First-principles data

When an In atom (bonded to 5 O; 3.21 Å from the defect) at an O vacancy (charge +2; the missing O was bonded to 4 In; nearest metals In at 2.4 Å, In at 2.5 Å, In at 2.6 Å, In at 3.1 Å and In at 3.2 Å) in indium gallium oxide (amorphous, 3 In per 1 Ga) is calculated with DFT (r2SCAN) (remark: such values missed their lab check, which had only other elements; a learned potential made the glass; includes a lasting rearrangement of the glass), the ¹¹⁵In C_Q is 174 MHz and the electric field gradient asymmetry parameter is 0.30. We ran PBEsol ΔSCF on r²SCAN+rVV10 geometries on a surface Al atom (bonded to 5 O, and to O of the adsorbate; 0.9 Å below the adsorbate-free surface's top heavy atom) beside the adsorbed product of the step OH* + CF3COOH → O2CCF3* + H2O on α-Al<sub>2</sub>O<sub>3</sub> (0001) (hydroxylated, bridging OH: 15.3 nm⁻²) (at a coverage of 0.73/nm²) (remark: its lab check passed, but had no case like this; its calibration, in a metal, may not carry over; the product may have lower forms) and found that its Al 2p3/2 BE (vs. E<sub>vac</sub> of the adsorbate-free surface, one-point calibration to experiment) is 77.53 eV. We ran HISS on interstitial-type H defect near the boundary of non-crystalline SiO<sub>2</sub> on non-crystalline InGaZnO<sub>4</sub> (amorphous SiO<sub>2</sub> layer, 1.5 Å away from interface 1, bonded to 1 oxygen when the charge is +1, and to 1 indium and 1 zinc when it is -1) (remark: one site in one model; shallow levels aren't counted) and found that its charge state stable throughout the band gap of amorphous InGaZnO<sub>4</sub> is 1 e. We ran ωB97M-V//r²SCAN+rVV10 on HfF<sub>4</sub> on hydroxylated α-cristobalite SiO<sub>2</sub>(101) with 4.9 Q3 silanols per nm² (non-dissociative adsorption, θ = 0.61 nm⁻²) (remark: the same calculation in r2SCAN+rVV10 missed its lab check) and found that its adsorption energy E<sub>ads</sub> (negative = exothermic) is -1.66 eV.